double perovskite Sr₂SmSbO₆, (010) surface, O termination above O and SrO; DFT-r2SCAN; surface energy: 1.28 J/m2
YScO3 in Ibca; DFT-r2SCAN; energy above hull: 38 meV/atom; cohesive energy: 7.16 eV/atom; density: 4.51 g/cm³; vs experiment: YScO3 (perovskite, Pnma): density 4.931 g/cm³ (from unit-cell volume)